Calculated properties

Within DD-PBE0 on HSE06 geometries, a silver-on-gallium substitution in wurtzite gallium(III) nitride (charge -1, spin 1/2, about C3v symmetry, nucleus: N with 3 Ga at 1.88 to 1.90 Å and 1 Ag at 2.20 Å, 3.53 Å from the atom with the most spin, mean of 3 alike) is found to have an isotropic ¹⁴N hyperfine coupling a of 3.34 MHz, an axial ¹⁴N hyperfine coupling b (A∥ = a + 2b) of 3.37 MHz, a quadrupole coupling eQVzz/h of ¹⁴N of -1.05 MHz and a net spin on the atom (in its Voronoi cell) of 0.063 electrons.
A mercury-on-aluminum substitution in wurtzite aluminium nitride (charge 0, spin 1/2, about C3v symmetry, nucleus: N with 4 Al at 1.89 Å, 2.86 Å from the atom with the most spin, mean of 3 alike) was studied in DD-PBE0 on HSE06 geometries, where its isotropic ¹⁴N hyperfine coupling a equals 2.89 MHz, its axial ¹⁴N hyperfine coupling b (A∥ = a + 2b) equals 2.11 MHz, its quadrupole coupling eQVzz/h of ¹⁴N equals -0.08 MHz and its net spin on the atom (in its Voronoi cell) equals 0.037 electrons.
C on N's site next to a vacancy of N in BN in F-43m (charge -1, spin 1/2, about Cs symmetry, nucleus: N with 4 B at 1.53 to 1.58 Å, 4.01 Å from the atom with the most spin, mean of 2 alike) was studied in r²SCAN on HSE06 geometries (remark: in a test radical the isotropic part was over 25% off the all-electron value), where its isotropic ¹⁴N hyperfine coupling a equals 10.8 MHz and its axial ¹⁴N hyperfine coupling b (A∥ = a + 2b) equals 1.06 MHz.